First-principles data

Q: What does G0W0@ωB97X-D3(BJ)//ωB97X-D3(BJ) give for gaseous Ga(SiCl3)Cl2 (name: dichloro(trichlorosilyl)gallium) (remark: not checked against measurements)?
A: The ionisation energy of occupied level 8, counted from the highest, degenerate levels grouped is 15.9 eV, the ionisation energy of occupied level 9, counted from the highest, degenerate levels grouped is 18.3 eV, the ionisation energy of occupied level 10, counted from the highest, degenerate levels grouped is 24.7 eV, the ionisation energy of occupied level 11, counted from the highest, degenerate levels grouped is 25.3 eV, the ionisation energy of occupied level 12, counted from the highest, degenerate levels grouped is 25.8 eV and the ionisation energy of occupied level 13, counted from the highest, degenerate levels grouped is 25.9 eV.

Task: estimate the RPBE ΔSCF on r2SCAN+rVV10 geometries result for a C atom (in C13H17HfO; bonded to 3 H and C; 4.8 Å above the adsorbate-free surface's top heavy atom) of reacted Hf(MeCp)2Me(OMe) (split into C13H17HfO (on Mo and O) and CH3 (on Mo)) on Mo(110) with half a monolayer of O adsorbed at three-fold hollows in a (2×1) pattern (coverage 0.55 × 10¹⁴ cm⁻²) (remark: its lab check passed, but had no case like this; other products may be lower; the hole is probably overscreened in this small cell; a charge-transfer final state, so the main line may lie higher).
Answer: C 1s binding energy (referenced to the Fermi level, calibrated to one measured line) 285.99 eV